DFT results

compound & space group & functional & computed band gap [eV] \\
\hline
Ga$_{16}$PdPb$_7$Te$_{16}$Se$_{16}$ & P1 & HSEsol & 1.35 \\
beryllium arsenide & Ia$\bar{3}$ & HSE06 & 1.24 \\